DFT results

1. MgO (Fm-3m), Se on O's site, neutral: DFT (r2SCAN) isotropic on-site force constant of Se 23.8 eV/Å²
2. beta-Ga2O3, Se incorporated on the O sublattice, 3-fold O site (2 Ga_oct neighbors), q = 0: DFT (PBEsol) on-site IFC of Se (softest axis) 11.2 eV/Å², on-site force constant of Se along the intermediate principal axis 12.9 eV/Å², on-site force constant of Se along the stiffest direction 21.7 eV/Å²
3. zinc-blende GeSi, Se incorporated on the Ge sublattice, ordered model, q = +1, S = 1/2: DFT (PBEsol) (remark: from a small supercell, whose images affect the defect strongly) on-site IFC of Se (softest axis) 5.8 eV/Å², on-site force constant of Se along the intermediate principal axis 5.8 eV/Å², on-site force constant of Se along the stiffest direction 6.6 eV/Å²
4. zinc-blende GaAs (F-43m), Se on As's site, charge +1: DFT (PBEsol) isotropic on-site force constant of Se 7.2 eV/Å²